r2SCAN+rVV10 gives a Pbcn Hf0.5Zr0.5O2 (111) slab in vacuum (5 cation layers) (indexed on a 4.9 × 5.7 × 5.2 Å cell, Hf and Zr in alternate planes, in-plane lattice relaxed, with areas as cut, bare) (remark: not checked against measurements; the film left that phase as it relaxed, and what it became depends on the search) an average Bader charge per cation in cation layer 1 from each surface, both sides averaged of 2.65 e, an average Bader charge per cation in cation layer 2 from each surface, both sides averaged of 2.65 e and an average Bader charge per cation in cation layer 3 from each surface, both sides averaged of 2.65 e.
r2SCAN+rVV10 gives an unsupported (0001) nanosheet of 6 cation layers taken from the wurtzite polymorph of ZnO (P6_3mc) (3 each of Cl⁻ and H⁺ adsorbed on the positive and negative surfaces, respectively, per 2×2 cell of 36 Å²) (remark: not checked against measurements) an average Bader charge on the cations of cation plane 1, counting from the surface with positive polarization charge of 1.27 e, an average Bader charge on the cations of cation plane 2, counting from the surface with positive polarization charge of 1.26 e, an average Bader charge on the cations of cation plane 3, counting from the surface with positive polarization charge of 1.26 e, an average Bader charge on the cations of cation plane 4, counting from the surface with positive polarization charge of 1.26 e, an average Bader charge on the cations of cation plane 5, counting from the surface with positive polarization charge of 1.25 e and an average Bader charge on the cations of cation plane 6, counting from the surface with positive polarization charge of 1.24 e.
r2SCAN+rVV10 predicts that an unsupported AlN(100) film (NaCl structure, Fm-3m, 8 cation layers) (2×2 supercell, 3 H2O adsorbed on each surface per 32 Å² cell) (remark: not checked against measurements; it may have no barrier to the lower form; only metastable) has an average Bader charge per cation in cation layer 1 from each surface, both sides averaged of 2.47 e, an average Bader charge per cation in cation layer 2 from each surface, both sides averaged of 2.47 e, an average Bader charge per cation in cation layer 3 from each surface, both sides averaged of 2.47 e and an average Bader charge per cation in cation layer 4 from each surface, both sides averaged of 2.47 e.
r2SCAN+rVV10 gives Pmn21-HfO2 (polar orthorhombic) as a freestanding (011) slab 5 cation layers thick ((hkl) on the 3.4 × 5.1 × 3.8 Å cell, HF coverage of 1 per 43 Å² in-plane cell on each side, faces designated by the polarization before relaxation) (remark: not checked against measurements; the film left that phase as it relaxed, and what it became depends on the search) an average Bader charge on the cations of cation plane 1, counting from the surface with positive polarization charge of 2.66 e, an average Bader charge on the cations of cation plane 2, counting from the surface with positive polarization charge of 2.66 e, an average Bader charge on the cations of cation plane 3, counting from the surface with positive polarization charge of 2.66 e, an average Bader charge on the cations of cation plane 4, counting from the surface with positive polarization charge of 2.66 e and an average Bader charge on the cations of cation plane 5, counting from the surface with positive polarization charge of 2.66 e.